DFT results

crystal; space group; case; method; remark; result; expt.
SrS2O6; R3; sheet, 4 layers; HSE06+D3; -; energy of cleavage 0.1 J/m²; -
monoclinic Cs2MnCl4; C2/m; neutral O interstitial (O_i), 28-atom host supercell; GGA-PBEsol; -; "computed largest gap near E_F 1.584 eV; computed energy separation between the highest filled and lowest empty states 1.584 eV"; -
Nb3Mo2CrC2N4; Cm; -; GGA-PBEsol; -; "theoretical density 8.251 g/cm³; average distance from each atom to its closest neighbor 2.135 Å; a 12.34 Å; unit cell dimension b 2.875 Å; unit-cell parameter c 7.528 Å; conventional unit cell angle β 114.8 deg"; -
triclinic Zr3Nb5C4N4; P1; -; r2SCAN+SOC; -; density of electronic states g(E) within roughly 0.4 eV on either side of the Fermi level 0.304 states/eV per atom; -
rhombohedral Mo4C3(11-20) slab; R3m; slab thickness = 7.5 Å; r2SCAN+SOC; doubtful: it includes the strain energy of another functional's geometry; surface energy σ 2.7 J/m²; -
cubic MgYHgTl(110) slab; F-43m; slab thickness = 15.3 Å; SevenNet-0 (machine-learned potential); -; surface energy σ 0.5 J/m²; -
triclinic Ba2Ru7O18; P-1; Al replacing O (Al_O) (site 3 of 9), 1-in-18 replacement; r²SCAN; -; density of electronic states g(E) within roughly 0.4 eV on either side of the Fermi level 0.519 states/eV per atom; -
monoclinic Y2RhSi2; C2/m; Ag replacing Rh (Ag_Rh), 1-in-6 replacement; HSE06; -; substitutional energy 2.2 eV; -
orthorhombic TiCoSn; Pnma; -; LDA; -; density of electronic states g(E) within roughly 0.4 eV on either side of the Fermi level 0.603 states/eV per atom; -
triclinic In2Te3; P1; Sn replacing In (Sn_In) (4-fold site), 1-in-14 replacement; rMS-RPBEl; doubtful: the cells may differ in a second way, such as a distortion that only some of them made, so their differences needn't come from the stated change; "computed largest gap near E_F 0.207 eV; computed energy separation between the highest filled and lowest empty states 0.000 eV"; undoped In2Te3 (α, F-43m): band gap 1.03 eV (300 K, indirect, optical)
BaB2VO6; R-3; -; WC; -; largest local spin magnetic moment μ_spin 0.962 μ_B; -
Mg2Y2Rh4Sn3Si; Cm; -; BEEF-vdW; -; density of electronic states g(E) within roughly 0.4 eV on either side of the Fermi level 0.500 states/eV per atom; -
hexagonal Sc2Ni3Si(10-10) slab; P6_3/mmc; slab thickness = 8.6 Å; HSE06; -; vacuum work function 3.6 eV; -
Ti2Ni; Fd-3m; Sn substituting for Ni, 1 in 8; HISS; -; density of electronic states g(E) within roughly 0.4 eV on either side of the Fermi level 0.416 states/eV per atom; -
CaLa2Pd; -; (100) film, about 11 Å thick (on the ordered crystal's own axes), with Sr for the outermost Ca; HSE12s; -; computed electronic band gap 0.0 eV; -
Ti3RhPt2; P4/mmm; (110) surface, 8.0 Å film; r2SCAN+SOC; doubtful: it includes the strain energy of another functional's geometry; surface energy σ 2.2 J/m²; -
orthorhombic Ag3NbSe2Te2; Cmm2; -; revPBE0; -; "computed largest gap near E_F 2.441 eV; computed energy separation between the highest filled and lowest empty states 2.441 eV"; -
Y2GeCl2; P-3m1; -; rVV10; doubtful: the gap is so narrow that the bands may be crossed or inverted; computed minimum direct band gap 0.464 eV; -
hexagonal CrGe(10-10) slab; P6/mmm; slab thickness = 10.0 Å; HSE06; -; density of electronic states g(E) within roughly 0.2 eV on either side of the Fermi level 0.346 states/eV per atom; -
hexagonal AgCuO2; P6_3/mmc; neutral vacant Ag site (Va_Ag), 32-atom host supercell; r2SCAN+rVV10; -; "density of electronic states g(E) within roughly 0.4 eV on either side of the Fermi level 0.295 states/eV per atom; spin polarization near E_F 71.03 %; net magnetic moment of the simulation cell (spin only) 14.98 μ_B; largest local spin magnetic moment μ_spin 0.969 μ_B"; -
α-Mg2C3(100) slab; -; slab thickness = 13.2 Å; HSE12s; -; ionization potential 5.1 eV; -
rhombohedral CdGaAsS(11-20) slab; R3m; slab thickness = 8.1 Å; LDA; doubtful: it includes the strain energy of another functional's geometry; surface energy σ 0.7 J/m²; -
PtGeS; Pca21; -; r²SCAN; -; computed electronic band gap 1.0 eV; -
hexagonal LaIrGe(11-20) slab; P6_3/mmc; slab thickness = 6.4 Å; GGA-PBEsol; -; surface energy σ 1.5 J/m²; -
Zn3S2Se; P3m1; -; GGA-PBEsol; -; average volume per atom 20 Å³/atom; -
orthorhombic Ba2AuAs; Immm; -; GGA-PBEsol; -; average volume per atom 30 Å³/atom; -
HP3-SiS2; -; Fe replacing Si (Fe_Si), dopant: Fe, 12.5%; WC; -; "computed largest gap near E_F 1.424 eV; computed energy separation between the highest filled and lowest empty states 0.422 eV"; -
tetragonal LaNiCuSi2; P4/nmm; -; r2SCAN+rVV10; -; density of electronic states g(E) within roughly 0.2 eV on either side of the Fermi level 0.363 states/eV per atom; -
TaPt; -; (110)-cut slab, film thickness ca. 9 Å, Miller–Bravais indices {11-22} in the underlying hexagonal lattice; WC; -; computed electronic band gap 0.0 eV; -
tetragonal Zr8Cu2GaPd; P422; -; SevenNet-0 (machine-learned potential); -; average volume per atom 20 Å³/atom; -
hexagonal V2WMoS8; P-6m2; neutral W self-interstitial (W_i), 36-atom cell, μ_i = μ_i(pure element); r2SCAN+D3(BJ)-ATM; -; formation energy E_f 1.5 eV; -
orthorhombic VOF2; Imm2; nanosheet, N = 3 layers; rev-vdW-DF2; -; largest local spin magnetic moment μ_spin 1.026 μ_B; -